First-principles data

Rb2CdO2 (Pbcn) was studied in DFT (r2SCAN), where its electron-phonon coupling λ with 0.05 electrons per atom in r2SCAN equals 0.191, its logarithmic mean energy of the phonons that couple with 0.05 electrons per atom in r2SCAN equals 22.2 meV, its superconducting temperature by anisotropic theory with 0.05 electrons per atom in r2SCAN equals 0.0 K and its superconducting temperature with 0.05 electrons per atom in r2SCAN equals 0.0 K.